Computed values

## α-GaN, K substituting for Ga (KGa), q = -2
DFT (r2SCAN) results
separation between the potassium atom and each of its 3 nearest nitrogen atoms: 2.40 Å
K–N bond-stretching force constant (3 nearest N neighbours): 6.0 eV/Å²
4th shortest K–N interatomic distance: 2.44 Å
bond-stretching force constant k between K and its 4th closest N atom: 5.3 eV/Å²